Simulation summary

Compound; Symmetry; Case; experiment; Functional; Result
lanthanum aluminum silicide La2AlSi2; Immm; at the lattice parameters of Sc2AlSi2; -; GAM; electronic density of states near the Fermi level (within about 0.2 eV) 0.586 states/eV per atom
Ga4NP2As; Pm; -; -; GFN1-xTB (tight binding); Debye temperature from elastic constants 355.4 K
intermetallic Ca2MgHgBi4; I-4m2; -; -; MACE-MPA-0 (machine-learned potential); heat of formation -0.45 eV/atom
intermetallic ScNiPd3In; R3m; -; -; DFT-PBEsol; lowest optical-branch frequency at the BZ center (negative for an imaginary mode) -59.93 cm-1
ZrNbSi2Bi2; P4mm; +2.4% uniaxial deformation along [001]; -; SCAN; calculated band-gap energy 0.00 eV
barium bismuth bromide Ba2BiBr; R-3m; -; -; r²SCAN+rVV10; hole effective mass (harmonic mean over directions) 0.528 m_0
LaPO4; I41/a; -; LaPO4 (monazite, P21/c): density 5.08 g/cm³ (calculated from cell); DFT-HSE06; "crystallographic density D_x 5.268 g/cm³; ⟨d_NN⟩ 1.703 Å; unit-cell edge length a 4.984 Å; lattice constant c 11.87 Å; average distance from the P site to its 4 nearest neighbors 1.539 Å"
niobium silicide Nb5Si3; I4/mcm; (110) plane strained biaxially by -2.4%; "unstrained Nb5Si3 (I4/mcm): density 7.16 g/cm³; unstrained Nb5Si3 (β, W5Si3 type (D8m), I4/mcm): a = 10.02, c = 5.069 Å"; DFT-r2SCAN; "unit-cell edge length a 6.561 Å; lattice constant c 11.60 Å; crystallographic density D_x 7.306 g/cm³; ⟨d_NN⟩ 2.537 Å; shortest Nb–neighbor distance in the first coordination shell 2.545 Å; distance from niobium to the furthest atom in its first coordination sphere 3.199 Å"